DFT results

According to LDA on r2SCAN+rVV10 geometries, a freestanding Hf₀.₅Zr₀.₅O₂ membrane with (101) faces and 6 cation layers, derived from the tetragonal P42/nmc polymorph (Miller indices for a 3.6 × 3.6 × 5.2 Å cell, alternating Hf and Zr planes, unpassivated, 2 In_Hf + 1 V_O per 45 Å² cell, dopants in the subsurface cation layer) (remark: the same calculation in r2SCAN+rVV10 missed its lab check; the doped film is only metastable; the doped film is only metastable with the dopants in the middle; includes a rearrangement of a face with the dopants in the middle) has a segregation energy from the film's middle (negative if favorable) of -0.442 eV per In.